We ran r2SCAN+rVV10 on CdGa2SiAs4 (No. 121) and found that its modulus of elasticity in shear is 41 GPa and its E-modulus is 103 GPa.
When Mn15O16 (Pmm2) is calculated with r2SCAN+U, the density ρ is 5.17 g/cm^3, the decomposition energy ΔE_d (compound minus competing phases) is 41 meV per atom and the total DOS at the Fermi energy is 0.22 per eV per atom.
We ran HSE on In8Ga3AlAs12 (No. 82) and found that its calculated band gap is 0.7 eV.
When SnB6 (No. 156) is calculated with r²SCAN, the ⟨γ⟩_Wulff is 0.74 J m-2, the proportion of the equilibrium particle surface occupied by the dominant facet type is 65 %, the flatness of the equilibrium crystal habit is 3.44, the elongation of the equilibrium crystal habit is 1, the sphericity of the Wulff shape is 0.70 and the 5 nm particle formation energy is 0.169 eV/atom.
When the (10-11) surface plane of Nd2O2(CN2) (No. 164) is calculated with band alignment in G0W0 (on r2SCAN's bands) (remark: 4f levels left out), the G0W0 ionization potential of the most stable surface is 6.84 eV and the G0W0 electron affinity of the most stable surface is 1.23 eV.
When a Pt2Ge(116) slab (No. 139) is calculated with r²SCAN, the surface energy per unit area is 1.1 J m-2.
When W17InAs2 (No. 123) is calculated with r²SCAN, the ⟨γ⟩_Wulff is 0.71 J m-2, the proportion of the equilibrium particle surface occupied by the dominant facet type is 82 %, the flatness of the equilibrium crystal habit is 8.98, the elongation of the equilibrium crystal habit is 1 and the sphericity of the Wulff shape is 0.46.
When Sr4Ag6HgCd(AsO4)6 (No. 2) is calculated with r2SCANh, the V/N is 15 Å³/atom.
We ran HSE on La2HgO2Te2 (P42/nmc) and found that its V/N is 25 Å³/atom.
We ran r²SCAN on Ir2TiAl (No. 139) and found that its rms Fermi velocity is 3.60 10⁵ m/s, its ω_p,a is 4.46 eV, its ω_p,b is 4.46 eV and its unscreened plasma frequency along c is 1.69 eV.
We ran r²SCAN on ordered Sc0.875Al0.125N (No. 166) and found that its V/N is 11 Å³/atom.
Measurements on Nb2Be17 (R-3m) find a density of 3.276 g/cm³ (X-ray density). When Nb2Be17 (No. 166) is calculated with r²SCAN, the density ρ is 3.35 g/cm^3, the decomposition energy ΔE_d (compound minus competing phases) is -34 meV per atom, the cohesive energy of the solid is 4.29 eV/atom and the total DOS at the Fermi energy is 0.20 per eV per atom.